Calculated properties

Formula, Symmetry, Case, Method, Volume per atom [A^3/atom]
calcium squarate, No. 141, -1.6% uniaxial strain along [100], DFT-PBEsol, 13